DFT results

| formula | symmetry | case | functional | remark | result |
|---|---|---|---|---|---|
| amorphous indium zinc oxide with an atomic In:Zn ratio of 1:1 | - | O atom (bonded to 3 In and 1 Zn; 3.27 Å from the defect) at an O vacancy (charge 0; the missing O was bonded to 1 In and 3 Zn; nearest metals In at 1.5 Å, Zn at 1.7 Å, Zn at 2.4 Å, Zn at 2.4 Å and In at 3.4 Å) | r2SCAN meta-GGA | not checked against measurements; a learned potential made the glass; with the core hole its sign may differ | O 1s BE shift (initial state only) vs. mean O BE of the defect-free film -0.12 eV; initial-state O 1s core-level shift (CLS) from the same atom's binding energy in the pristine structure -0.05 eV |
| clean Mo(110) vs. amorphous SiO₂ with 4.1 OH/nm² | - | initial uptake of bis(cyclopentadienyl)dihydridomolybdenum with no inhibitor, precursor at 10 Pa | transition-state theory on r2SCAN+rVV10 (no better than guessing on published processes) | this method missed its lab check on sticking probabilities; first steps on ideal surfaces, not a film's selectivity; one patch of a glass that a learned potential made; the limits are for a further step that takes 1 s or no time; the slab has a lower form; this approach missed its lab check on selectivity; uptake on Mo(110) may be too high; uptake on SiO2 may be too high | lower estimate of log10 of the relative uptake rate, Mo(110) vs. SiO₂, at T = 150 °C 0.0; lower estimate of log10 of the relative uptake rate, Mo(110) vs. SiO₂, at T = 250 °C 4.7; upper bound on log10 of the uptake-rate ratio, Mo(110) to SiO₂, at 150 °C 7.5; upper bound on log10 of the uptake-rate ratio, Mo(110) to SiO₂, at 250 °C 6.9 |
| Q³ α-cristobalite SiO₂(101) surface (4.9 SiOH nm⁻²) | - | band of the Si-O stretch of OH bonded to Ru and Si (mixed with the motion of the slab's own bonds; bend of CH bonded to two C and Ru; one mode per cell) at the reacting site after the step O-H* + Ru(EtCp)(dmpd) → O-Ru(EtCp)* + Hdmpd (dmpd = 2,4-dimethylpentadienyl), 1.6 nm² cell | r2SCAN+rVV10 | such values missed their lab check in r2SCAN+rVV10; the product may have lower forms | harmonic frequency 855 cm-1; harmonic frequency with H replaced by D 854 cm-1 |
| second intermediate in the aqueous cleavage of the Sn-O bond of Sn(OH)3-OSn(OH)3 (a cluster model of SnO2) by F⁻ | - | 1 further explicit water, etchant at 1 mol/L, a path on which the metal first binds the new group; at this point: with the bond whole and a new group other than water on the metal | ωB97M-V/SMD//B3LYP-D4 | - | WBI of the Sn–O bond to the leaving group 0.41; intrinsic atomic orbital partial charge on the central tin atom 2.02 e; net atomic charge of the leaving O from IAO population analysis -0.87 e; Sn–F Wiberg index for the newly created bond 0.46 |
| amorphous In-Ga-Zn-O (In:Ga:Zn = 3:2:1) | - | O atom (bonded to 4 In; 3.69 Å from the defect) at an O vacancy (charge 0; the missing O was bonded to 2 In and 2 Ga; nearest metals In at 2.1 Å, In at 2.1 Å, Ga at 2.1 Å, Ga at 2.4 Å and In at 3.5 Å) | HSE06 on r2SCAN geometries | such values missed their lab check; a learned potential made the glass | ¹⁷O QCC (C_Q) 2.76 MHz |
| Si(001)-(2×1) with H on the surrounding sites and one Ga atom in the nearest non-bonded equivalent top-layer site | - | reaction B2H6(g) → BH3* + BH3(g) (dissociative adsorption) at the two atoms of one dimer (bare Si and bare Si), no H on Ga, 2.36 nm² cell | HSE06-D3(BJ)//r2SCAN+rVV10 | not checked against measurements | ΔE_ads before reaction (negative if bound) -0.53 eV; reaction energy from separated reactants to separated products -0.12 eV |
| Σ5 (210)[001] symmetric tilt grain boundary in fcc Rh | - | - | DFT (PBEsol) | not checked against measurements | work of separation, W_sep 4.48 J/m² |
| gas-phase reaction CoBr2 + SiH4 → CoHBr + SiH3Br | - | - | PBE0-D3(BJ) | not checked against measurements; the saddle lies below the separated products; oxidative addition wasn't searched | enthalpy of activation at 298 K (one step, relative to separated reactants) 67.2 kJ/mol; entropy change from separated reactants to the transition state of one step (298 K, 1 bar) -116 J/(mol K) |
| interstitial H near the interface of amorphous Al2O3 on amorphous SiO2 | - | 3.6 Å into the amorphous SiO2 from interface 2, bonded to 1 O at charge +1, bonded to 1 Si at charge -1 | HSE06 hybrid DFT | one site in one model; this method missed its lab check | thermodynamic transition level ε(+1/-1) relative to the valence band maximum of amorphous Al₂O₃ 4.10 eV; separation between the amorphous Al₂O₃ conduction-band edge and the +1/-1 trap level, E_C − E_t 1.34 eV; thermodynamic transition level ε(+1/-1) relative to the valence band maximum of amorphous SiO₂ 4.59 eV; separation between the amorphous SiO₂ conduction-band edge and the +1/-1 trap level, E_C − E_t 2.88 eV |
| dissociation of adsorbed SiClF₂ into SiClF* and F* on Si-terminated t-MoSi₂(112) (tetragonal) | - | - | harmonic transition-state theory on RPBE//rev-vdW-DF2 | the saddle has no imaginary mode on a rigid slab | log10 of the forward rate constant in s⁻¹ at 200 °C 5.2; log10 of the forward rate constant in s⁻¹ at 300 °C 6.4; log10 of the forward rate constant in s⁻¹ at 400 °C 7.2; log10 of the backward rate constant in site⁻¹ s⁻¹ at 300 °C and unit coverages 7.2 |
| wurtzite AlN alloyed with Y at 8.33% of the cation sites | - | (0001) film at +3% biaxial strain, one quasi-random Al44Y4N48 cell, single domain | r2SCAN meta-GGA | the same calculation in r2SCAN+rVV10 missed its lab check | d33,f (clamped film, out-of-plane) 8.71 pm/V |
| SiBrI₃* → SiI₃* + Br* on the Si-terminated NbSi₂(10-12) surface | - | - | optB88-vdW//rev-vdW-DF2 | not checked against measurements | reaction energy with each species adsorbed separately -1.46 eV |
| HfO2 | Pca21 | N on O's site, charge +2, spin 1/2, on the O site with 3 Hf at a mean 2.10 Å, about C1 symmetry, nucleus: Hf with 6 O at 1.99 to 2.28 Å and 1 N at 2.10 Å, 2.1 Å from the atom with the most spin | PBEsol on HSE06 geometries | the electron may be partly the host's own; the isotropic part lacks core polarization | Hf-177 isotropic HFCC -13.6 MHz; axial hyperfine constant b of hafnium-177 with A∥ = a + 2b 2.31 MHz |
| hydroxylated hexagonal La2O3(0001), with 10.0 OH per nm² | - | surface O atom (bonded to H and 2 La, and to Hf of the adsorbate; 0.1 Å above the adsorbate-free surface's top heavy atom) beside the adsorbed product of the step O-H* + Hf(NMe2)4 → O-Hf(NMe2)3* + HNMe2, coverage 0.83 per nm² | r2SCAN on r2SCAN+rVV10 geometries | one of several forms of this termination; the surface is metastable, as it has a lower form; the product may have lower forms; a little less sure, as it converged slowly | atoms-in-molecules (AIM) charge on O with the core vacancy present and its charge counted -1.03 e |
| MoNCl₂(ad) → MoNCl(ad) + Cl(ad) on β-Mo₂N(001) (Mo/N-terminated) | - | - | harmonic transition-state theory on RPBE//rev-vdW-DF2 | - | log10 of the forward rate constant in s⁻¹ at 200 °C 8.2; log10 of the forward rate constant in s⁻¹ at 300 °C 9.0; log10 of the forward rate constant in s⁻¹ at 400 °C 9.6; log10 of the backward rate constant in site⁻¹ s⁻¹ at 300 °C and unit coverages 7.3 |
| reaction Ti(CH3)2Cp2(g) + 4 SiHCl3(g) + 4 H2(g) → TiSi2(s) + 2 SiCl4(g) + 6 C2H4(g) + 4 HCl(g) | - | - | ωB97M-V with measured sublimation enthalpies and rev-vdW-DF2's formation energy of the solid | this method missed its lab check | Δ_rH(298 K) 3.54 eV |
| CH₃CN on the Ni/Si-terminated NiSi(010) surface (b < a < c setting) | - | - | optB88-vdW//rev-vdW-DF2 | the same calculation in rev-vdW-DF2 missed its lab check | E_ads (negative if bound) -1.73 eV; reaction energy to form it from the gases CH₄, NH₃ and H₂ 1.57 eV |
| LiNbO3-type LiTaO₃ | - | interstitial B atom (Bᵢ) | HSE06 hybrid DFT | a lower state may be missing; this method missed its lab check | highest stable charge q 3 e; lower limit of the stable charge states -1 e |
| wurtzite AlN | P6₃mc | interstitial O atom (Oᵢ), neutral, 1e20 defects/cm³ | PBEsol (partly with r2SCAN force constants) + T-matrix and Boltzmann transport | the same calculation in r2SCAN missed its lab check | 300 K lattice thermal conductivity k_⊥c 178 W/mK; κ_L ∥ c at 300 K 160 W/mK |
| wurtzite AlN with Mg on 6.25% of the cation sites and W on 2.08% of the cation sites | - | stress-free, one quasi-random Al44Mg3WN48 cell, single domain | r2SCAN meta-GGA | the same calculation in r2SCAN+rVV10 missed its lab check | piezoelectric coefficient d33 6.3 pm/V; piezoelectric coefficient d31 -2.4 pm/V; piezoelectric coefficient d15 -2.4 pm/V; d33,f with in-plane substrate clamping, along c 4.78 pm/V |
| β-Si3N4(0001) with 6.0 NH2 and 6.0 NH per nm² | - | band of the Si-N stretch of NH2 bonded to Si (mixed with the motion of the slab's own bonds; one mode per cell) at the reacting site before the step N-H* + SiMe3Cl → N-SiMe2Cl* + CH4, 1.5 nm² cell | DFT (PBEsol) | such values missed their lab check in r2SCAN+rVV10 | harmonic frequency 824 cm-1 |
| reaction WF₃(NH₂)(g) + e⁻ → WF₃⁺(g) + NH₂⁻(g) + e⁻ | - | - | CCSD(T)//ωB97X-D3(BJ) | not checked against measurements; a ground state's spin is unsure | thermochemical threshold E_th(0 K) 11.60 eV |
| InGaZnO₄ (amorphous, quench rate = 3 K/ps) | - | Ga atom (bonded to 4 O; to 5 O without the defect; 2.98 Å from the defect) at an O vacancy holding one H (charge -1; as H on metal; the missing O was bonded to 1 Ga and 2 Zn; nearest metals Ga at 1.8 Å, Zn at 2.0 Å, Zn at 2.7 Å, Ga at 3.0 Å and Ga at 3.3 Å) | LAK on r2SCAN geometries | such values missed their lab check; a learned potential made the glass; metals trap two of the electrons, and in HSE06 such forms are almost never as stable as charge +1; includes a lasting rearrangement of the glass; the sign means little, as η is near 1 | ⁷¹Ga quadrupole coupling constant (C_Q) -18.0 MHz |
| Al6Re | Cmcm | (010) top surface, current in that plane and perpendicular to [100], single crystal with fully diffuse surfaces | r2SCAN + a Boltzmann size-effect model | not checked against measurements; its bulk resistivity comes from a calculation that missed its lab check | electrical resistivity as a 5 nm thin film at 295 K 69.7 uOhm cm; electrical resistivity as a 10 nm thin film at 295 K 55.6 uOhm cm; electrical resistivity as a 20 nm thin film at 295 K 48.3 uOhm cm |
| an O vacancy with added H and F near the interface of amorphous HfO2 on amorphous InGa3Zn2O8 | - | 0.2 Å into the amorphous HfO2 from interface 1 | HISS | one site in one model; includes a wider rearrangement of the stack; a lower structure may be missing; not checked against measurements | binding energy (positive if bound) relative to a free H atom and a free F atom (charge +2 before and after) 7.48 eV; binding energy (positive if bound) relative to a free H atom and a free F atom (Fermi level at the VBM of amorphous InGa3Zn2O8) 7.48 eV; binding energy (positive if bound) relative to a free H atom and a free F atom (Fermi level at mid-gap of amorphous InGa3Zn2O8) 7.48 eV; binding energy (positive if bound) relative to a free H atom and a free F atom (Fermi level at the CBM of amorphous InGa3Zn2O8) 7.48 eV |
| cubic Ru-Al compound RuAl | Pm-3m | palladium impurity atoms dissolved, rich limits set by the pure elements or spontaneous vacancies, ignoring other compounds | optB86b-vdW on r2SCAN geometries | the same calculation in r2SCAN missed its lab check | activation energy for Ru-vacancy-mediated diffusion at equilibrium under Ru-rich conditions, referenced to the most stable site 3.84 eV; Q (V_Ru mechanism, equilibrium, Al-rich, from the most stable site) 2.59 eV |
| gas-phase dissociation VMe4 → VMe3 + CH3 | - | - | PBE0-D3(BJ)//ωB97X-D3(BJ) | not checked against measurements | D_0 2.17 eV |
| ZrO₂ (polar orthorhombic Pca2₁) doped with Ga on 6.25% of the cation sublattice and charge-balanced by vacancies on 1.56% of O sites | - | stress-free, one quasi-random Zr30Ga2O63 cell, single domain, axis 1 the long one and 3 along the polarization as counted from fluorite | DFT-LDA | not checked against measurements | second-order elastic constant C11 346 GPa; second-order elastic constant C22 390 GPa; second-order elastic constant C33 390 GPa; second-order elastic constant C23 137 GPa; second-order elastic constant C13 118 GPa; second-order elastic constant C12 148 GPa |
| corundum (Al₂O₃) | - | Cl-F pair (Cl_{O}–F_{O}), charge 0 | r2SCAN meta-GGA | - | q_Bader(Al) at 2.9 Å from the defect centre (mean of 2 atoms, higher-valued of 2 distinct sets there) 2.48 e; mean Bader charge per atom for 2 O atoms lying 3.2 Å from the defect center -1.67 e; mean Bader charge per atom for 2 O atoms lying 3.3 Å from the defect center -1.65 e; Bader charge of one Al atom 3.4 Å from the defect center 2.52 e; mean Bader charge per atom for 2 O atoms lying 3.6 Å from the defect center -1.69 e; Bader charge of one Al atom 3.8 Å from the defect center 2.49 e |
| dissociation of adsorbed SiHF₃ into adsorbed SiHF₂ and an adsorbed F atom on Si-terminated MnP-type RhSi(011) (axes b < a < c) | - | - | RPBE//rev-vdW-DF2 | not checked against measurements | reaction energy with each species adsorbed separately -0.84 eV |
| Hf₀.₅Zr₀.₅O₂ (Pca2₁) | - | clamped to the polar phase's (001) plane at -1% biaxial strain, in its own lowest orientation, one quasi-random Hf16Zr16O64 cell | HSE06 on r2SCAN+rVV10 geometries | not checked against measurements | E_HOMO − E_HOMO(polar Pca2_1 film), anion-aligned 0.00 eV; E_CBM − E_CBM(polar Pca21 film), aligned at the anions 0.00 eV |
| Ga-substituted rutile TiO₂ (8-f.u. supercell, 2 Ga_Ti, 1 oxygen vacancy) | - | lowest arrangement found, (001) film at +2% biaxial strain, space group P1, the ideal rutile cell's axes a ≤ b | PBEsol on r2SCAN+rVV10 geometries | this method missed its lab check | electronic contribution to the permittivity along a 5.81; optical dielectric constant along the b axis 5.93; optical-frequency dielectric constant for E ∥ c 6.89 |